First-principles data

formula & space group & method & result \\
\hline
BaY(BO$_{3}$)$_{2}$ & R-3 & r2SCAN meta-GGA & colour CIELAB (L*) 20; colour CIELAB (a*) 3; colour CIELAB (b*) -12; colour CIELAB (C*) 12 \\
Ag$_{2}$AuSbSe$_{4}$ & I-4 & r2SCAN+rVV10 & volume 26.9 Å³ per atom \\
C18H12Br2N2Pd & P-1 & r2SCAN+rVV10 shifted to the HSE06 gap & calculated onset above band gap 0.02 eV; onset of direct absorption at 10 per μm 2.91 eV; direct absorption at 589 nm 0.00 per μm; efficiency of an ideal solar cell 0.5 μm thick by direct absorption 11.3 % \\
L12 NiPd$_{3}$ & - & r2SCAN meta-GGA & absorption of a small sphere in water (400 to 700 nm) 15 μm²/μm³; absorption of a small sphere in water (700 to 1350 nm) 2.9 μm²/μm³ \\
Zr2PtAl & Amm2 & r2SCAN meta-GGA & permittivity at 633 nm (ε1) -3.6; permittivity at 633 nm (ε2) 19 \\
Ba$_{4}$InIr$_{3}$O$_{12}$ & C2/m & r2SCAN meta-GGA & density 8.34 g/cm³ \\
LuAu$_{3}$ & Pmmn & r2SCAN meta-GGA & nearest neighbours (Au–Au) 2.93 Å; nearest neighbours (Lu–Au) 2.95 Å \\
Ti3AlN & Pm-3m & r2SCAN meta-GGA & mean Bader charge (Ti) 1.14 e; mean Bader charge (Al) -1.36 e; mean Bader charge (N) -2.08 e \\
Zn$_{2}$GeTe$_{4}$ & I-42m & r2SCAN+rVV10 & elastic constant (C11) 51.9 GPa; elastic constant (C12) 18.7 GPa; elastic constant (C13) 30.0 GPa; elastic constant (C33) 53.1 GPa; elastic constant (C44) 30.7 GPa; elastic constant (C66) 22.4 GPa \\
KIn2PuBr6 & R3 & r2SCAN+rVV10 & volume 36.7 Å³ per atom \\
Bi4Au3O12 & Im-3 & r2SCAN meta-GGA & interband ε2 (0.5 eV) 21; interband ε2 (0.75 eV) 14; interband ε2 (1 eV) 5.6; interband ε2 (1.25 eV) 2.8; interband ε2 (1.5 eV) 3.5; interband ε2 (2 eV) 2.8 \\
TiCuZn$_{2}$ & P4/mmm & r2SCAN meta-GGA & plasma frequency 5.38 eV; rms Fermi velocity 6.38 ×10⁵ m/s; resistivity times mean free path 11.5 ×10⁻¹⁶ Ω m²; lowest plasma frequency 4.16 eV; highest plasma frequency 5.90 eV; resistivity times mean free path along best axis 9.72 ×10⁻¹⁶ Ω m² \\
Y2Au4Zn & C2/m & r2SCAN meta-GGA & elastic constant (C11) 155 GPa; elastic constant (C12) 89.3 GPa; elastic constant (C13) 55.3 GPa; elastic constant (C22) 158 GPa; elastic constant (C23) 62.7 GPa; elastic constant (C33) 204 GPa \\
YPd$_{5}$P & P4/mmm & r2SCAN meta-GGA & bulk modulus 154 GPa \\
FrPt(SO$_{4}$)$_{2}$ & P-1 & r2SCAN meta-GGA & nearest neighbours (S–O) 1.44 Å; nearest neighbours (Pt–O) 1.96 Å; nearest neighbours (Fr–O) 3.23 Å \\
Na$_{3}$Tb$_{2}$TmS$_{6}$ & C2/m & r2SCAN meta-GGA & electron mass (along b) 0.49 m_e; electron mass (along a) 0.49 m_e; electron mass (normal to the ab plane) 0.72 m_e \\
Sr2SnSe5 & P21212 & r2SCAN+rVV10 & distance to the next valence band 0.00 eV \\
Mg$_{2}$AgAu$_{5}$ & Pbam & r2SCAN meta-GGA & formation energy -0.37 eV per atom \\
AgSbAsO$_{6}$ & C2/c & r2SCAN meta-GGA & electrons per atom (filled shells, As 4s) 0.7; band centre from the valence band top (filled shells, As 4s) -10.07 eV; electrons per atom (filled shells, As 4p) 1.2; band centre from the valence band top (filled shells, As 4p) -5.94 eV; electrons per atom (filled shells, O 2p) 5.0; band centre from the valence band top (filled shells, O 2p) -3.23 eV \\
Sc$_{2}$Mg & C2/m & r2SCAN meta-GGA & states at the Fermi level 0.80 per eV per atom \\
Li$_{2}$CaAt$_{4}$ & C2/m & r2SCAN+rVV10 & field gradient Vzz (Li) 0.035 ×10²¹ V/m²; field gradient's asymmetry (Li) 0.59; quadrupole coupling size (Li) 0.034 MHz; highest NQR line (Li) 0.018 MHz; field gradient Vzz (Ca) -0.53 ×10²¹ V/m²; field gradient's asymmetry (Ca) 0.17 \\
Sc$_{3}$Ni$_{2}$Ir & P4/mmm & r2SCAN meta-GGA & absorption of a small sphere in water (400 to 700 nm) 20 μm²/μm³; absorption of a small sphere in water (700 to 1350 nm) 6.7 μm²/μm³ \\
Cs$_{2}$Mg$_{3}$S$_{4}$ & Ibam & r2SCAN+rVV10 & mean Bader charge (Cs) 0.81 e; mean Bader charge (Mg) 1.66 e; mean Bader charge (S) -1.65 e \\
TiSnTe$_{6}$ & C2/m & r2SCAN+rVV10 & hole mass (along b) 0.26 m_e; hole mass (at 3° from c) 0.36 m_e; hole mass (at 3° from the normal to the bc plane) 2.5 m_e \\